Computed values

[r2SCAN] CrB₂C₂ [No. 58]: maximum local magnetic moment = 2.02 Bohr magnetons, saturation magnetization = 0.00 T, absolute spin polarisation at the Fermi level = 0.00 %, magnetic energy difference ΔE = E_other − EFM (lowest-energy other order) = -17 meV per magnetic atom
[the relaxation of a second structure type (r2SCAN)] zinc-blende MgSe [F-43m]: change in DFT band gap on transformation to the rock-salt structure = -0.86 eV, volume change on transformation to the rock-salt structure = -22.1 %
[r2SCAN+rVV10] Na₂HgSn (100) [No. 63]: E_surf = 0.39 J/m2
[r2SCAN] Sc₆ReAs₂ [No. 189]: magnetic moment per atom = 0.00 Bohr magnetons per atom
[r2SCAN+U] Ca₂NiMoO₆ [No. 146]: formation energy from the elements = -2.37 eV per atom
[r2SCAN+rVV10] WP₂Se₇ [No. 2]: formation energy from the elements = -0.18 eV per atom
[r2SCAN+rVV10] sulphur monoxide [No. 1]: magnetic moment per atom = 0.00 Bohr magnetons per atom
[HSE06] Cs2AgMnCl6 [I4/mmm]: maximum local magnetic moment = 3.78 Bohr magnetons, saturation magnetization = 0.16 T, magnetic energy difference ΔE = E_other − EFM (lowest-energy other order) = 9 meV per magnetic atom
[r2SCAN+rVV10] Ba₃Mn₂As₂Te₂ [No. 139]: maximum local magnetic moment = 3.94 Bohr magnetons, saturation magnetization = 0.00 T, magnetic energy difference ΔE = E_other − EFM (lowest-energy other order) = -445 meV per magnetic atom
[r2SCAN] Al₂RhO₅ [No. 15]: maximum local magnetic moment = 0.46 Bohr magnetons, saturation magnetization = 0.00 T, magnetic energy difference ΔE = E_other − EFM (lowest-energy other order) = -24 meV per magnetic atom
[r2SCAN+rVV10] TaFe₂As₃ [No. 193]: density = 8.81 g cm⁻³, ΔE vs. competing phases = 146 meV per atom, E_coh = 4.75 eV per atom, total density of states (TDOS) at EF = 0.38 per eV per atom
[r2SCAN] LiSi₂N₃ (132) [No. 44]: E_surf = 2.50 J/m2
[r2SCAN] Cs₂MnS₂ (010) [No. 72]: ionisation energy = 2.62 eV
[r2SCAN] Y₂MoN₃ [No. 15]: formation energy from the elements = -1.32 eV per atom
[r2SCAN] Th₄CoC₃ [No. 221]: magnetic moment per atom = 0.00 Bohr magnetons per atom
[r2SCAN] AuScO [No. 2]: density = 9.65 g cm⁻³, ΔE vs. competing phases = 108 meV per atom, E_coh = 5.77 eV per atom, total density of states (TDOS) at EF = 0.20 per eV per atom